{"compound": "Ga(H2P2O7)(H2O)4⁺ (aq)", "system": "octahedral, singlet, ligand bound by 2 phosphoryl O, protonated at phosphoryl O ×2; ligand, in any protonation state: pyrophosphate", "method": "B3LYP-D4/C-PCM with no outer waters", "O–H distance for the bond involving the most positive hydrogen atom [Å]": 0.974, "zero point energy EZP [kJ/mol]": 407.7, "coordination number of Ga": 6}